Simulation summary

GeCl₄ on the Ru(0001) surface covered by one monolayer of H occupying fcc threefold hollows, coverage 0.99 per nm², intact; r2SCAN+rVV10; adsorbate net charge from Bader analysis: -0.02 e; ΔΦ: -0.09 eV